Compound, System, Theory, Remark, Thermochemical reaction threshold ΔE(0 K) [eV]
gas-phase ion-pair formation e⁻ + Mo(CO)2(CNMe) → Mo(CO)2⁺ + CNMe⁻ (as loosely held pieces) + e⁻, CNMe: methyl isocyanide, r²SCAN-D4//ωB97X-D3(BJ), not checked against measurements, 10.11
the gas-phase dissociative ionization e⁻ + TaBr2 → TaBr + Br⁺ + 2 e⁻, -, CCSD(T)//ωB97X-D3(BJ), "not checked against measurements; includes a large, rough spin-orbit shift; a ground state's spin is unsure", 16.05
dissociation of an isolated ZrCl2 molecule into ZrCl and Cl⁻ upon capture of a free electron, -, r²SCAN-D4//ωB97X-D3(BJ), not checked against measurements; a ground state's spin is unsure, 1.72
the gas-phase dissociative electron attachment e⁻ + IrO2Br → IrO2⁻ + Br, -, r²SCAN-D4//ωB97X-D3(BJ), not checked against measurements, -0.17
gas-phase dissociative electron attachment e⁻ + LaCl3(OMe2) → LaCl2(OMe2) + Cl⁻, -, ωB97M-V//ωB97X-D3(BJ), not checked against measurements, 2.06
the gas-phase dissociative electron attachment e⁻ + IrHCl2 → IrHCl⁻ + Cl, -, ωB97M-V//ωB97X-D3(BJ), not checked against measurements, 0.98
gas-phase ion-pair formation e⁻ + MeCH=NH → CH3CNH⁺ + H⁻ + e⁻, parent molecule: ethanimine, ωB97M-V//ωB97X-D3(BJ), not checked against measurements, 9.44
gas-phase dissociative ionization e⁻ + nPrOH → CH3CH2CH2O⁺ (rearranged) + H + 2 e⁻, parent molecule: 1-propanol, B2GP-PLYP-D3(BJ)//ωB97X-D3(BJ), this method's mean absolute error is over its lab check's limit, 10.43
electron-induced gas-phase heterolytic cleavage of GeCl3(NC4H8) to GeCl3⁻ and NC4H8⁺ with rearrangement of the cation, ligand: pyrrolidino, ωB97M-V//ωB97X-D3(BJ), not checked against measurements, 4.35
SiHCl2⁻ + Cl dissociation channel of electron attachment to an isolated SiHCl3 molecule, -, B2GP-PLYP-D3(BJ)//ωB97X-D3(BJ), not checked against measurements, 2.40
gas-phase EI fragmentation pathway SbF5 + e⁻ → SbF4 + F⁺ + 2e⁻, -, PBE0-D3(BJ)//ωB97X-D3(BJ), not checked against measurements, 21.43
NH2⁻ formation from BF(NH2)2 by gas-phase DEA with loss of neutral BF(NH2), -, CCSD(T)//ωB97X-D3(BJ), not checked against measurements, 4.82
gas-phase dissociative electron attachment e⁻ + TiMe3 → TiMe2⁻ + CH3, -, ωB97M-V//ωB97X-D3(BJ), not checked against measurements; spin-contaminated, 2.20
the gas-phase dissociative ionization e⁻ + Ni(EtCp)(OH) → Ni(EtCp) + OH⁺ + 2 e⁻, -, r²SCAN-D4//ωB97X-D3(BJ), not checked against measurements, 17.41
gas-phase ion-pair formation e⁻ + SiCl3(OSiMe3) → SiCl3⁻ + OSiMe3⁺ (rearranged) + e⁻, -, ωB97M-V//ωB97X-D3(BJ), not checked against measurements, 8.84
gas-phase ion-pair formation e⁻ + MgCp(SMe) → Mg(SMe)⁺ + Cp⁻ + e⁻, -, PBE0-D3(BJ)//ωB97X-D3(BJ), not checked against measurements, 8.82
the gas-phase dissociative ionization e⁻ + BCl3(PH3) → BCl2(PH3) + Cl⁺ + 2 e⁻, -, ωB97M-V//ωB97X-D3(BJ), not checked against measurements, 17.48
gas-phase dissociative electron attachment e⁻ + Ru(EtCp)Me → Ru(EtCp) + CH3⁻, -, ωB97M-V//ωB97X-D3(BJ), not checked against measurements, 2.91
gas-phase N2⁺ formation via e⁻ + AgCl(N2) → AgCl + N2⁺ + 2e⁻, -, B2GP-PLYP-D3(BJ)//ωB97X-D3(BJ), not checked against measurements, 16.14
gas-phase dissociative ionization e⁻ + MoOCl(NEt2) → MoO(NEt2) + Cl⁺ + 2 e⁻, -, B2GP-PLYP-D3(BJ)//ωB97X-D3(BJ), not checked against measurements; a ground state's spin is unsure, 17.39
reaction Mg(O2CH)2(g) + e⁻ → Mg(O2CH)⁺(g) + O2CH⁻(g) + e⁻, -, PBE0-D3(BJ)//ωB97X-D3(BJ), not checked against measurements, 9.10
reaction GaBr3(C2H4)(g) + e⁻ → GaBr3⁻(g) + C2H4(g), -, r²SCAN-D4//ωB97X-D3(BJ), not checked against measurements, -1.72
"dissociative electron ionisation of an isolated ZnH(NH2) molecule into ZnH⁺, neutral NH2 and 2 outgoing electrons", -, CCSD(T)//ωB97X-D3(BJ), not checked against measurements, 11.55
the gas-phase dissociative electron attachment e⁻ + InF(NH2)2 → InF(NH2) + NH2⁻, -, r²SCAN-D4//ωB97X-D3(BJ), not checked against measurements, 2.16
the gas-phase dissociative ionization e⁻ + TaCl3(OtBu) → TaCl3 + OtBu⁺ (rearranged) + 2 e⁻, -, PBE0-D3(BJ)//ωB97X-D3(BJ), not checked against measurements; a ground state's spin is unsure, 10.56
gas-phase ion-pair formation e⁻ + AlH(tBu) → AlH⁻ + tBu⁺ + e⁻, -, r²SCAN-D4//ωB97X-D3(BJ), not checked against measurements, 7.83
dissociation of an isolated HfO2 molecule into HfO and O⁻ upon capture of a free electron, -, PBE0-D3(BJ)//ωB97X-D3(BJ), not checked against measurements, 4.08
the gas-phase dissociative electron attachment e⁻ + GaMe2(NMe3) → GaMe(NMe3) + CH3⁻, -, PBE0-D3(BJ)//ωB97X-D3(BJ), not checked against measurements, 1.76
gas-phase dissociative ionization e⁻ + ScH(vinyl)2 → Sc(vinyl)2 + H⁺ + 2 e⁻, -, CCSD(T)//ωB97X-D3(BJ), not checked against measurements, 16.91
gas-phase EI fragmentation pathway SiHFI + e⁻ → SiFI + H⁺ + 2e⁻, -, CCSD(T)//ωB97X-D3(BJ), not checked against measurements, 15.54
the gas-phase dissociative ionization e⁻ + GeF2(OH)2 → GeF2(OH) + OH⁺ + 2 e⁻, -, PBE0-D3(BJ)//ωB97X-D3(BJ), not checked against measurements, 17.22
gas-phase dissociative ionization e⁻ + HfCp2(OH)2 → HfCp2(OH) + OH⁺ + 2 e⁻, -, r²SCAN-D4//ωB97X-D3(BJ), not checked against measurements, 17.72